Computed values

MgGeS3 (#12) by r2SCAN+rVV10 shifted to the HSE06 gap → refractive index at long wavelengths 2.29, electronic permittivity 5.24, refractive index at 589 nm 2.40, birefringence at long wavelengths 0.020, birefringence at 589 nm 0.029, Abbe number 15